DFT results

transition-state theory on rev-vdW-DF2//r2SCAN+rVV10 run on a-Al2O3 (7.2 OH/nm²), reaction Mo(cht)(CO)3 → Mo(cht)(CO)2* + CO (Mo(cht)(CO)3 = tricarbonyl(cycloheptatriene)molybdenum) at a full inhibitor layer of acetic acid (bound by AcOH + OH* → C2H3O2* + H2O; 5.4 per nm²), less one molecule per cell,, cell footprint 1.11 nm², gas pressure set to 10 Pa (remark: not checked against measurements; a spectator ligand has slipped on or left its metal; one patch of a glass that a learned potential made; the reference layer relaxed to a lower form; the slab has a lower form; with estimated vibrations) finished: log10 k_fwd (k_fwd in s⁻¹, adsorbed reactant) at 250 °C = -15.7
PBEsol ΔSCF on r2SCAN+rVV10 geometries run on pristine monoclinic HfO2(-111), surface Hf atom (bonded to 6 O, and to Cl of the adsorbate; 1.2 Å below the adsorbate-free surface's top heavy atom; one of 5 alike) beside reacted Si2Cl6 (split into Cl4Si2 (on Hf and O) and 2 × Cl (on Hf)), adsorption density 0.76 nm⁻² (remark: its lab check passed, but had no case like this; other products may be lower; less sure for a transition metal in a compound) finished: Hf 4f7/2 relative binding energy (substrate line set to zero) = 0.12 eV
LAK on r2SCAN geometries run on amorphous Ga-Zn oxide (Ga:Zn = 5:1), O atom (neighbours Ga at 1.78 Å (which has 4 O), Ga at 1.82 Å (4 O); 2.51 Å from the defect) at an O vacancy holding two H (charge +1; as unbonded H and H on metal; the missing O was bonded to 3 Ga; nearest metals Ga at 1.7 Å, Ga at 2.1 Å, Ga at 2.5 Å, Ga at 3.0 Å and Ga at 3.4 Å) (remark: a learned potential made the glass; this form is never the stable one in HSE06) finished: ¹⁷O isotropic hyperfine coupling constant = -14.3 MHz, smallest-magnitude principal value of the ¹⁷O hyperfine tensor = -0.7 MHz, ¹⁷O hyperfine principal value (intermediate in magnitude) = -1.2 MHz, oxygen-17 principal hyperfine parameter A of largest magnitude = -41.1 MHz
optB88-vdW//rev-vdW-DF2 run on *CH3CH2OH + *Br → *CH3CH2O + *HBr on W(110) (remark: not checked against measurements) finished: reaction energy relative to isolated adsorbed species, without coadsorbate interactions = 0.94 eV
r2SCAN + defect scattering theory run on Rh (space group Fm-3m, No. 225), point defect Ga_{Rh} finished: specific residual resistivity (dilute limit) = 3.17 μΩ cm per at.%
rev-vdW-DF2 run on the reaction CH3* → CH2* + H* on Si-terminated MnP-type RhSi(011) (axes b < a < c) finished: stretched C-H bond length in the TS geometry (bond breaking) = 1.68 angstrom, ν‡ (magnitude of the imaginary frequency, fixed slab) = 794 cm⁻¹, net atomic Bader charges summed over the adsorbate in the transition state = -0.72 e, ZPVE correction to the forward barrier height = -0.13 eV
LAK on r2SCAN geometries run on a-In–Ga–Zn–O with cation ratio In:Ga:Zn = 3:1:2, O atom (bonded to 2 In and 2 Zn at 1.98 to 2.26 Å), defect-free quenched configuration #7 (remark: such values missed their lab check; a learned potential made the glass) finished: ¹⁷O quadrupole coupling constant (C_Q) = 2.04 MHz
HSE06 (relaxed in HSE06) run on interstitial O in amorphous In-Ga-O with an In/Ga atomic ratio of 1/1, site forming a peroxide in charge state 0, one O bonded to Ga (1.90 Å) and In (2.43 Å), the other to two In (2.12 and 2.14 Å) (remark: a learned potential made the glass; not checked against measurements, and a related check on crystals missed; the RPA puts such levels lower in energy; one site in one model) finished: (2-/0) transition level below the conduction band = 0.76 eV
ωB97X-D3(BJ) run on HfI4 + SiH2Cl2 → HfClI3 + SiH2ClI ligand-exchange transition state in the gas phase, singlet-state reaction finished: breaking Hf–I bond length = 2.79 angstrom, Mayer bond order of the scissile hafnium–iodine bond = 0.76, breaking Si–Cl bond length = 2.30 angstrom, Mayer bond order of the scissile silicon–chlorine bond = 0.69, bond-forming Hf···Cl distance = 2.58 angstrom, Mayer bond order of the developing hafnium–chlorine bond = 0.53
rev-vdW-DF2 run on BBB on the Al-terminated (001) surface of θ-phase CuAl2 finished: shortest interfacial B–Al bond, adsorbate B to surface Al = 2.05 angstrom, shortest interfacial B–Cu bond, adsorbate B to surface Cu = 2.10 angstrom, maximum B-B bond length within the adsorbate = 1.62 angstrom
HSE06 on r2SCAN geometries run on amorphous InGaZnO4, O atom (bonded to 2 In, 1 Ga and 1 Zn; 3.99 Å from the defect) at an O vacancy (charge 0; the missing O was bonded to 1 In, 1 Ga and 2 Zn; nearest metals Ga at 1.5 Å, Zn at 1.7 Å, In at 2.3 Å, Zn at 2.6 Å and Zn at 3.3 Å) (remark: such values missed their lab check; a learned potential made the glass) finished: ¹⁷O quadrupole coupling constant (C_Q) = -2.66 MHz
r2SCAN meta-GGA run on a-In–Ga–Zn–O with cation ratio In:Ga:Zn = 1:1:4, Zn atom (bonded to 4 O at 1.88 to 2.07 Å), defect-free quenched configuration #2 (remark: such values missed their lab check; a learned potential made the glass) finished: zinc-67 quadrupolar coupling C_Q = 21.1 MHz, electric field gradient asymmetry parameter = 0.85
r2SCAN-D4//ωB97X-D3(BJ) run on gas-phase dissociative electron attachment e⁻ + MgH(iPr) → Mg(iPr)⁻ + H (remark: not checked against measurements) finished: 0 K thermochemical limit for the reaction = 1.95 eV
r2SCAN meta-GGA run on Sc-doped wurtzite AlN with Sc on 20.8% of cation sites, stress-free, Al38Sc10N48 SQS supercell, one configuration, monodomain finished: C11 = 341 GPa, C12 = 143 GPa, C13 = 124 GPa, C33 = 274 GPa, C44 = 107 GPa
transition-state theory on r2SCAN+rVV10 run on clean (111) facet of Pt, reaction Hf(OtBu)4 → Hf(OtBu)3* + OtBu* (Hf(OtBu)4 = tetrakis(tert-butoxo)hafnium), cell footprint 1.67 nm², gas pressure set to 10 Pa (remark: this method missed its lab check on sticking probabilities; its electronic state is in doubt; the saddle may be that of another motion; with estimated vibrations) finished: log10 of the first-order pre-exponential factor for reaction of the adsorbed species in s⁻¹ at 250 °C = 13.9, log10 k_fwd (k_fwd in s⁻¹, adsorbed reactant) at 250 °C = 5.2
scalar-relativistic ωB97M-V run on O + Sn system (two neutral atoms in free space), state: lowest found, energy reference: free atoms (remark: not checked against measurements) finished: interatomic potential at 0.5 Å = 819.3 eV, interatomic potential at 0.6 Å = 457.7 eV, interatomic potential at 0.7 Å = 267.9 eV, interatomic potential at 0.8 Å = 163.3 eV, interatomic potential at 0.9 Å = 102.5 eV, interatomic potential at 1 Å = 64.59 eV
DD-PBE0 on HSE06 geometries run on β-Si3N4, point defect V_{N}, charge state 0, total spin 1/2, N site with CN = 3 (avg. N–Si 1.73 Å), point group ≈ Cs finished: summed spin population Σρ(N) = 0.30 electrons, summed spin population Σρ(Si) = 0.70 electrons
a mean-field microkinetic model on RPBE//rev-vdW-DF2 (worse than guessing on published processes) run on IrAl atomic layer deposition (thermal, dose order Ir(acac)(CO)2, AlI3, H2, starting surface Al/Ir-terminated IrAl(110)), doses: 10 Pa for 2 s then 100 Pa for 10 s then 100 Pa for 10 s, with 5 s purges, acac: acetylacetonate (remark: this model missed its lab check; growth from the precursor alone may be false; the model has no sink for the precursor's carbon, so any that stays limits growth) finished: T_low of the atomic layer deposition window, scanned from 50 to 400 °C = 325 °C
r2SCAN+rVV10 run on 2×1 reconstruction of the clean Si(001) surface, reaction Si2Cl6(g) → Si2Cl5* + Cl* (dissociative adsorption; the two halves go to the two atoms of one dimer) at whichever two nearby dimer atoms give the lowest path (bare Si and bare Si), in-plane supercell area 2.36 nm² (remark: not checked against measurements) finished: pre-reaction adsorption energy, negative when bound = -0.58 eV, energy of the product relative to the separated reactants = -2.61 eV, reaction energy for the lowest-energy site found, from separated reactants to product = -2.75 eV
scalar-relativistic r2SCAN run on C + Ca system (two neutral atoms in free space), state: lowest found, energy reference: free atoms (remark: not checked against measurements) finished: interatomic potential at 1.4 Å = 2.350 eV, interatomic potential at 1.5 Å = 1.007 eV, interatomic potential at 1.6 Å = 0.138 eV, interatomic potential at 1.8 Å = -1.424 eV, interatomic potential at 2 Å = -2.443 eV
PBEsol + transition-state theory with r2SCAN vibrations run on Al3Ni (space group Pnma, No. 62), Ni-rich by 0.2 at.% (remark: the same calculation in r2SCAN missed its lab check on diffusion in compounds; leaves out a mechanism that could be faster; a lower path may exist) finished: Arrhenius activation energy of the a-axis net-transport diffusion coefficient (not the tracer one) of Ni at 300 °C = 1.72 eV, log10 D_Ni (cm²/s) at 100 °C, ∥ a, net transport, not tracer = -26.1, log10 D_Ni (cm²/s) at 300 °C, ∥ a, net transport, not tracer = -18.0, log10 D_Ni (cm²/s) at 400 °C, ∥ a, net transport, not tracer = -15.7
B2GP-PLYP-D3(BJ)//ωB97X-D3(BJ) run on gas-phase dipolar dissociation e⁻ + RhH(CO)2 → RhH(CO)⁻ + CO⁺ + e⁻ (remark: not checked against measurements) finished: 0 K thermochemical limit for the reaction = 14.39 eV
ωB97M-V//ωB97X-D3(BJ) run on gas-phase dissociative ionization e⁻ + MoCl(PMe3) → MoCl⁺ + PMe3 + 2 e⁻ (remark: not checked against measurements) finished: 0 K thermochemical limit for the reaction = 9.59 eV
HSE06 on r2SCAN+rVV10 geometries run on (Y, Nb):Hf0.5Zr0.5O2, antipolar orthorhombic Pbca, Y/(all cations) = 12.5%, Nb/(all cations) = 12.5%, fully relaxed, single Hf12Zr12Y4Nb4O64 SQS (remark: not checked against measurements) finished: calculated energy band gap (counting any defect levels) = 4.46 eV
rev-vdW-DF2 run on RhAl(110) surface (space group Pm-3m, No. 221) (remark: not checked against measurements) finished: work function φ = 5.04 eV
optB88-vdW//rev-vdW-DF2 run on SiI3CH3* on Si-terminated Mo3Si(110) (remark: the same calculation in rev-vdW-DF2 missed its lab check) finished: surface binding energy of the adsorbate, Eb (negative if bound) = -2.18 eV, formation energy ΔEf with respect to gaseous CH4, SiH4, HI and H2 = -4.19 eV
DFT-LDA run on In-doped wurtzite AlN with In on 33.3% of cation sites, film orientation (0001), -2% biaxial strain, Al32In16N48 simulation cell, one quasi-random structure (remark: not checked against measurements) finished: vL along c at constant D = 8.71 km/s
harmonic transition-state theory on RPBE//rev-vdW-DF2 run on CH3CHCH2* -> CH3CHCH* + H* on PtSi(011) with Si termination, in the b < a < c setting finished: lg(k_fwd/s⁻¹) at 200 °C = -4.6, lg(k_fwd/s⁻¹) at 300 °C = -1.6, lg(k_fwd/s⁻¹) at 400 °C = 0.6, log10(k_rev/s⁻¹) at 300 °C, per site at unit coverages = -2.8, log10 γ at 300 °C, γ = reaction probability per gas-surface collision = -10.4
r2SCAN+rVV10 run on 4H-SiC(0001) passivated with one OH group per surface silicon, band of the umbrella of CH3 bonded to Si (3 modes per cell) at the reacting site after the step O-H* + SiMe3(NMe2) → O-SiMe3* + HNMe2, 1.0 nm² per periodic cell (remark: an idealized termination; the product may have lower forms) finished: harmonic wave number of the lowest-energy mode in the band = 1258 cm⁻¹, highest harmonic frequency in the band = 1277 cm⁻¹, harmonic vibrational frequency for an electric field normal to the surface = 1275 cm⁻¹, harmonic wavenumber for an electric field parallel to the surface = 1261 cm⁻¹
r2SCAN meta-GGA run on a-In-Zn-O (cation ratio In:Zn = 1:3), O atom (bonded to 2 In and 2 Zn; 3.18 Å from the defect) at an O vacancy holding one H (charge -1; as H on metal; the missing O was bonded to 3 In and 1 Zn; nearest metals In at 1.7 Å, Zn at 2.0 Å, Zn at 2.2 Å, Zn at 2.7 Å and Zn at 3.0 Å) (remark: not checked against measurements; a learned potential made the glass; it may ionize in a larger cell; metals trap two of the electrons, and in HSE06 such forms are almost never as stable as charge +1; without the cell's charged background, about 0.2 eV higher per unit of positive charge; with the core hole its sign may differ) finished: initial-state O 1s core-level shift (CLS) from the mean O binding energy in the defect-free film = 0.49 eV, initial-state ΔBE(O 1s) vs. the same atom without the defect = 0.27 eV
RPBE + dilute-defect thermodynamics with r2SCAN vibrations run on Zr2Si (space group I4/mcm, No. 140), point defect Si_{i}, interstitial void site, not a split interstitial, lowest-energy configuration found (remark: not checked against measurements) finished: log10 of the equilibrium defect concentration per lattice site at 400 °C in the stoichiometric crystal = -25.9, log10 of the equilibrium defect concentration per lattice site at 400 °C with 0.2 at.% excess Si = -16.7, log10 of the equilibrium defect concentration per lattice site at 400 °C with 0.2 at.% excess Zr = -38.4
HSE06 hybrid DFT run on β-Ga2O3 (space group C2/m, No. 12), point defect Hg_{Ga}, charge-state-specific ground-state geometry (remark: the supercell may bias an open shell's anisotropy; not checked against measurements) finished: defect level E(+1/0) − Ev, hydrostatic strain with ΔV/V₀ = -1.5% = 1.154 eV, defect level E(+1/0) − Ev, hydrostatic strain with ΔV/V₀ = +1.5% = 1.096 eV, defect level E(+1/0) − Ev, (001) biaxial strain of -2% = 1.210 eV, defect level E(+1/0) − Ev, (001) biaxial strain of +2% = 0.946 eV, thermodynamic transition level ε(+1/0) relative to the valence band maximum, uniaxial stress along [100] giving -1% strain = 1.122 eV, thermodynamic transition level ε(+1/0) relative to the valence band maximum, uniaxial stress along [100] giving +1% strain = 1.123 eV